First-principles data

Q: What does rev-vdW-DF2//r2SCAN+rVV10 give for the reaction HF(g) → HF(surface, split or whole) on restructured a-Al$_2$O$_3$ with OH groups after adsorption of 1.8 HF molecules per nm² (A = 1.11 nm² per surface cell) (remark: not checked against measurements; a rebuilt layer, which a real surface needn't reach; one patch of a glass that a learned potential made)?
A: The integral reaction energy at this coverage, averaged from zero coverage is -1.44 eV and the mean energy change of the reaction on going from 0.9 nm⁻² to this coverage is -1.14 eV.

Task: estimate the RPBE//r2SCAN+rVV10 result for the reaction Cl(g) → Cl(surface) on Cl/Ge(100), coverage 1.6 Cl nm⁻², adsorbed on the clean p(2×2) buckled-dimer reconstruction (A = 1.28 nm² per surface cell) (remark: r2SCAN+rVV10 missed its lab check on metals).
Answer: integral reaction energy at this coverage, averaged from zero coverage -3.12 eV

Task: estimate the RPBE//r2SCAN+rVV10 result for the reaction Br(g) → Br(surface) on initially bare Ag(100), after adsorbing 3.0 Br per nm² (1.33 nm² cell) (remark: r2SCAN+rVV10 missed its lab check).
Answer: integral reaction energy at this coverage, averaged from zero coverage -2.42 eV

Q: What does HSE06//r2SCAN+rVV10 give for the reaction O(surface) + Cl2(g) → 2 Cl(surface) + 1/2 O2(g) on initially clean, siloxane-terminated α-quartz SiO$_2$(0001) with 0.7 O/nm² replaced by Cl (2 Cl per O) (A = 1.44 nm² per surface cell) (remark: not checked against measurements)?
A: The integral reaction energy at this coverage, averaged from zero coverage is 1.17 eV.

Task: estimate the HSE06//r2SCAN+rVV10 result for the reaction 1/2 H2(g) → H(surface) on Si(110), with one H on each top Si atom, after adsorbing 4.8 H per nm² (1.25 nm² cell) (remark: r2SCAN+rVV10 missed its lab check on metals; a rebuilt layer, which a real surface needn't reach).
Answer: integral reaction energy at this coverage, averaged from zero coverage 0.07 eV and mean energy change of the reaction on going from 3.2 nm⁻² to this coverage 0.03 eV

Q: What does rev-vdW-DF2//r2SCAN+rVV10 give for the reaction OH(surface) + 1/2 F2(g) → F(surface) + 1/2 O2(g) + 1/2 H2(g) on hydroxylated monoclinic HfO2(001), with 7.6 bridging OH per nm², after replacing 0.9 OH per nm² by F (1.05 nm² cell) (remark: not checked against measurements)?
A: The integral reaction energy at this coverage, averaged from zero coverage is -0.72 eV.

Q: What does (RPA+rSE)@PBEsol//r2SCAN+rVV10 give for the reaction 1/2 F2(g) → F(surface) on initially bare Si0.5Ge0.5(100), with buckled dimers (p(2×2)), after adsorbing 6.5 F per nm² (A = 1.23 nm² per surface cell) (remark: r2SCAN+rVV10 missed its lab check on metals; a rebuilt layer, which a real surface needn't reach; one random arrangement of the alloy)?
A: The integral reaction energy at this coverage, averaged from zero coverage is -4.42 eV.

Task: estimate the RPBE//r2SCAN+rVV10 result for the reaction NH2(surface) + HF(g) → F(surface) + NH3(g) on (0001) surface of β-Si$_3$N$_4$ bearing 6.0 NH$_2$ and 6.0 NH per nm², after 4.0 NH$_2$ per nm² were replaced by F (A = 1.50 nm² per surface cell) (remark: not checked against measurements).
Answer: integral reaction energy at this coverage, averaged from zero coverage -1.14 eV and mean energy change of the reaction on going from 2.0 nm⁻² to this coverage -1.09 eV

Task: estimate the r2SCAN+rVV10 result for the reaction Cl(g) → Cl(surface) on Cl adsorbed on clean GaAs(110), coverage 17.7 nm⁻² (A = 1.35 nm² per surface cell) (remark: this method missed its lab check on metals; a rebuilt layer, which a real surface needn't reach).
Answer: integral reaction energy at this coverage, averaged from zero coverage -2.81 eV

Task: estimate the RPBE//r2SCAN+rVV10 result for the reaction 1/2 I2(g) → I(surface) on initially bare Ir(111), after adsorbing 1.3 I per nm² (0.76 nm² cell) (remark: r2SCAN+rVV10 missed its lab check).
Answer: integral reaction energy at this coverage, averaged from zero coverage -1.34 eV

Task: estimate the r2SCAN+rVV10 result for the reaction Cl(g) → Cl(surface) on Cl/O/Mo(110) (14.3 Cl nm⁻² adsorbed after ½ ML O in threefold hollows with 2×1 order) (A = 1.12 nm² per surface cell) (remark: this method missed its lab check; a rebuilt layer, which a real surface needn't reach).
Answer: integral reaction energy at this coverage, averaged from zero coverage -2.92 eV

Q: What does r2SCAN+rVV10 give for the reaction HBr(g) → HBr(surface, split or whole) on initially bare monoclinic ZrO$_2$ ($\bar{1}$11) surface at a HBr coverage of 1.5 nm⁻² (A = 1.33 nm² per surface cell) (remark: not checked against measurements)?
A: The integral reaction energy at this coverage, averaged from zero coverage is -2.25 eV and the mean energy change of the reaction on going from 0.8 nm⁻² to this coverage is -2.25 eV.

Task: estimate the RPBE//r2SCAN+rVV10 result for the reaction OH(surface) + 1/2 Br2(g) → Br(surface) + 1/2 O2(g) + 1/2 H2(g) on hydroxylated wurtzite ZnO(0001) with 5.6 bridging OH per nm², after replacing 3.7 OH per nm² by Br (A = 1.08 nm² per surface cell) (remark: not checked against measurements; the polar slab has an unscreened field).
Answer: integral reaction energy at this coverage, averaged from zero coverage 0.70 eV

Q: What does r2SCAN+rVV10 give for the reaction H2S(g) → S(surface) + H2(g) on Ru(0001) + 1.3 S/nm² (adsorbed on the bare surface) (A = 0.76 nm² per surface cell) (remark: this method missed its lab check)?
A: The integral reaction energy at this coverage, averaged from zero coverage is -2.90 eV.

Q: What does r2SCAN+rVV10 give for the reaction 1/2 Br2(g) → Br(surface) on Al(111) + 10.9 Br/nm² (adsorbed on the bare surface) (A = 0.83 nm² per surface cell) (remark: this method missed its lab check; a rebuilt layer, which a real surface needn't reach)?
A: The integral reaction energy at this coverage, averaged from zero coverage is -1.91 eV and the mean energy change of the reaction on going from 7.3 nm⁻² to this coverage is -1.93 eV.

Task: estimate the r2SCAN+rVV10 result for the reaction Cl(g) → Cl(surface) on initially bare InP(110), after adsorbing 8.2 Cl per nm² (1.47 nm² cell) (remark: this method missed its lab check on metals; a rebuilt layer, which a real surface needn't reach).
Answer: integral reaction energy at this coverage, averaged from zero coverage -3.12 eV

Task: estimate the r2SCAN+rVV10 result for the reaction H(g) → H(surface) on initially bare AlN(10-10), after adsorbing 13.0 H per nm² (0.93 nm² cell) (remark: not checked against measurements).
Answer: integral reaction energy at this coverage, averaged from zero coverage -3.18 eV

Q: What does r2SCAN+rVV10 give for the reaction O(g) → O(surface) on Pt(111) + 11.2 O/nm² (adsorbed on the bare surface) (A = 0.80 nm² per surface cell) (remark: this method missed its lab check; a rebuilt layer, which a real surface needn't reach; r2SCAN+rVV10's magnetism here may be an artefact)?
A: The integral reaction energy at this coverage, averaged from zero coverage is -3.83 eV.

Task: estimate the RPBE//r2SCAN+rVV10 result for the reaction 1/2 H2(g) → H(surface) on reconstruction of the clean β-phase Ga$_2$O$_3$ (010) face, decorated with 14.6 hydrogen adatoms per nm² (A = 1.37 nm² per surface cell) (remark: not checked against measurements; a rebuilt layer, which a real surface needn't reach).
Answer: integral reaction energy at this coverage, averaged from zero coverage -0.20 eV and mean energy change of the reaction on going from 10.2 nm⁻² to this coverage 0.03 eV

Task: estimate the rev-vdW-DF2//r2SCAN+rVV10 result for the reaction O(surface) + 2 HCl(g) → 2 Cl(surface) + H2O(g) on initially bare In$_2$O$_3$(111) slab in the bixbyite structure with 6.8 O/nm² removed and 2 Cl added in place of each (A = 1.78 nm² per surface cell) (remark: not checked against measurements; a rebuilt layer, which a real surface needn't reach).
Answer: integral reaction energy at this coverage, averaged from zero coverage -1.47 eV and mean energy change of the reaction on going from 5.1 nm⁻² to this coverage -0.76 eV

Task: estimate the r2SCAN+rVV10 result for the reaction HF(g) → HF(surface, split or whole) on hydroxylated cubic bixbyite Y$_2$O$_3$(111) (initial bridging OH density 3.1 nm⁻²) at an adsorbed HF coverage of 4.1 nm⁻² (A = 1.94 nm² per surface cell) (remark: not checked against measurements).
Answer: integral reaction energy at this coverage, averaged from zero coverage -2.34 eV and mean energy change of the reaction on going from 3.1 nm⁻² to this coverage -2.20 eV

Task: estimate the rev-vdW-DF2//r2SCAN+rVV10 result for the reaction O(g) → O(surface) on initially bare Cu(100), after adsorbing 7.9 O per nm² (1.01 nm² cell) (remark: r2SCAN+rVV10 missed its lab check).
Answer: integral reaction energy at this coverage, averaged from zero coverage -4.89 eV

Task: estimate the r2SCAN+rVV10 result for the reaction HCl(g) → HCl(surface, split or whole) on hydroxylated rutile SnO2(110), with 4.7 terminal OH and 4.7 bridging OH per nm², after adsorbing 3.1 HCl per nm² (A = 1.29 nm² per surface cell) (remark: not checked against measurements; sensitive to the slab's thickness).
Answer: integral reaction energy at this coverage, averaged from zero coverage -1.09 eV and mean energy change of the reaction on going from 1.6 nm⁻² to this coverage -1.00 eV

Q: What does RPBE//r2SCAN+rVV10 give for the reaction OH(surface) + HF(g) → F(surface) + H2O(g) on a-InGaZnO$_4$ with surface OH (rearranged structure) after OH → F exchange at 6.9 sites/nm² (A = 1.16 nm² per surface cell) (remark: not checked against measurements; one patch of a glass that a learned potential made)?
A: The integral reaction energy at this coverage, averaged from zero coverage is -0.23 eV and the mean energy change of the reaction on going from 5.2 nm⁻² to this coverage is -0.10 eV.

Q: What does r2SCAN+rVV10 give for the reaction Br(g) → Br(surface) on initially bare TiN(100), after adsorbing 11.2 Br per nm² (0.71 nm² cell) (remark: not checked against measurements; a rebuilt layer, which a real surface needn't reach)?
A: The integral reaction energy at this coverage, averaged from zero coverage is -2.77 eV.

Q: What does HSE06//r2SCAN+rVV10 give for the reaction 1/2 F2(g) → F(surface) on initially bare diamond(100), with symmetric dimers (2×1), after adsorbing 19.8 F per nm² (1.01 nm² cell) (remark: r2SCAN+rVV10 missed its lab check on metals; a rebuilt layer, which a real surface needn't reach; r2SCAN+rVV10's magnetism here may be an artefact; this coverage is unstable against its neighbours, or a lower structure was missed)?
A: The integral reaction energy at this coverage, averaged from zero coverage is -3.02 eV and the mean energy change of the reaction on going from 15.8 nm⁻² to this coverage is -0.23 eV.

Q: What does rev-vdW-DF2//r2SCAN+rVV10 give for the reaction 1/2 N2(g) → N(surface) on N adsorbed on clean RuAl(110), coverage 16.0 nm⁻² (A = 1.00 nm² per surface cell) (remark: r2SCAN+rVV10 missed its lab check; a rebuilt layer, which a real surface needn't reach; r2SCAN+rVV10's magnetism here may be an artefact)?
A: The integral reaction energy at this coverage, averaged from zero coverage is -0.45 eV and the mean energy change of the reaction on going from 12.0 nm⁻² to this coverage is -0.34 eV.

Task: estimate the HSE06//r2SCAN+rVV10 result for the reaction OH(surface) + 1/2 Cl2(g) → Cl(surface) + 1/2 O2(g) + 1/2 H2(g) on rearranged form of hydroxylated hexagonal La2O3(0001), with OH, after replacing 0.8 OH per nm² by Cl (1.20 nm² cell) (remark: not checked against measurements).
Answer: integral reaction energy at this coverage, averaged from zero coverage 0.25 eV

Q: What does r2SCAN+rVV10 give for the reaction O(surface) + H2S(g) → S(surface) + H2O(g) on initially bare anatase TiO2(101), after replacing 2.6 O per nm² by S (A = 1.16 nm² per surface cell) (remark: not checked against measurements)?
A: The integral reaction energy at this coverage, averaged from zero coverage is 0.20 eV and the mean energy change of the reaction on going from 1.7 nm⁻² to this coverage is 0.18 eV.

Q: What does r2SCAN+rVV10 give for the reaction 1/2 Br2(g) → Br(surface) on Br-adsorbed NiSi(010) (7.1 atoms/nm² on the bare surface, Pnma setting with b shortest) (A = 1.13 nm² per surface cell) (remark: not checked against measurements; a rebuilt layer, which a real surface needn't reach; the starting surface has a lower form)?
A: The integral reaction energy at this coverage, averaged from zero coverage is -1.91 eV and the mean energy change of the reaction on going from 3.5 nm⁻² to this coverage is -1.71 eV.